Calculated properties

Q: What does r²SCAN+U give for MoInMgO4 [Imma, no. 74]?
A: The electron band mass is 0.36 m0.

Q: What does r²SCAN+rVV10 give for C21H15BrO [Cc, no. 9]?
A: The electron band mass is 6.70 m0.

Task: estimate the r²SCAN+rVV10 result for ZrBaS3 [Pm-3m, no. 221].
Answer: electron band mass 0.29 m0

Q: What does r2SCAN meta-GGA give for IrRuF6 [P312, no. 149]?
A: The electron band mass is 45.00 m0.

Q: What does r²SCAN+rVV10 give for Cu2Mg2Sr3Sb4 [P-3m1, no. 164]?
A: The electron band mass is 0.49 m0.

Q: What does r2SCAN meta-GGA give for LiNbO2 [P63/mmc]?
A: The electron band mass is 2.70 m0.

Task: estimate the r²SCAN+rVV10 result for GeSbF5 [P1].
Answer: electron band mass 2.00 m0

Q: What does r2SCAN meta-GGA give for OsRaF6 [R-3m, no. 166]?
A: The electron band mass is 22.00 m0.

Task: estimate the r²SCAN+rVV10 result for DyNaRb2Cl6 [Fm-3m, no. 225].
Answer: electron band mass 1.80 m0

Q: What does r²SCAN+rVV10 give for BiICl2 [C2/m, no. 12]?
A: The electron band mass is 0.74 m0.

Task: estimate the r²SCAN+rVV10 result for InGaF4 [C2/c].
Answer: electron band mass 0.59 m0

Q: What does r²SCAN+rVV10 give for LiNaK2Te2 [Ibam, no. 72]?
A: The electron band mass is 0.26 m0.

Task: estimate the r²SCAN+rVV10 result for NpBr2Cl3 [Imm2, no. 44].
Answer: electron band mass 12.00 m0

Task: estimate the r²SCAN+rVV10 result for CuGd2CsTeS3 [Cmcm, no. 63].
Answer: electron band mass 0.57 m0

Task: estimate the r2SCAN meta-GGA result for Ti2ZrCaO7 [P-1, no. 2].
Answer: electron band mass 8.00 m0

Task: estimate the r2SCAN meta-GGA result for Bi2Mo2O13Te2 [P-1, no. 2].
Answer: electron band mass 6.50 m0

Task: estimate the r²SCAN+U result for perovskite KNiF3 [Pm-3m].
Answer: electron band mass 2.60 m0

Q: What does r²SCAN+rVV10 give for Sc2Te3 [Fddd]?
A: The electron band mass is 0.39 m0.

Task: estimate the r2SCAN meta-GGA result for IrY2SrO6 [P21/c, no. 14].
Answer: electron band mass 22.00 m0

Task: estimate the r2SCAN meta-GGA result for CaCdSiO4 [Pnma].
Answer: electron band mass 0.45 m0

Q: What does r²SCAN+rVV10 give for AgK2Sb [Cmcm, no. 63]?
A: The electron band mass is 0.41 m0.

Task: estimate the r²SCAN+rVV10 result for SnSe [I4/m].
Answer: electron band mass 0.48 m0

Task: estimate the r²SCAN+rVV10 result for VKS2 [C2/c, no. 15].
Answer: electron band mass 7.20 m0

Q: What does r2SCAN meta-GGA give for Sr5As3O12F [P63/m, no. 176]?
A: The electron band mass is 0.47 m0.

Task: estimate the r2SCAN meta-GGA result for AgNaSe [Pnma, no. 62].
Answer: electron band mass 0.12 m0

Q: What does HSE06 + spin-orbit coupling give for anti-K2NiF4-type Bi2Ba4O?
A: The electron band mass is 0.20 m0.

Task: estimate the r²SCAN+rVV10 result for PbO2 [P21/m, no. 11].
Answer: electron band mass 10.00 m0

Q: What does r²SCAN+rVV10 give for DyTbK2Te4 [P2/m, no. 10]?
A: The electron band mass is 0.48 m0.

Q: What does r2SCAN meta-GGA give for CaAgF5 [P-1]?
A: The electron band mass is 12.00 m0.

Task: estimate the r²SCAN+rVV10 result for GaBa2AsO [P21/m, no. 11].
Answer: electron band mass 0.23 m0

Task: estimate the r2SCAN meta-GGA result for LiK2BP2O8 [P21/c, no. 14].
Answer: electron band mass 0.56 m0

Task: estimate the r2SCAN meta-GGA result for PdSi3P2 [P1, no. 1].
Answer: electron band mass 0.21 m0